Simulation summary

With optB86b-vdW, we obtain for a parallel bilayer of BN in Ab Ab stacking (sites lettered from the bottom, anions in capitals) (remark: not checked against measurements; sensitive to the choice of valence shells) an energy relative to Ab Bc stacking of 27.53 meV per unit cell and an interlayer spacing between the facing atomic planes of 3.546 Å.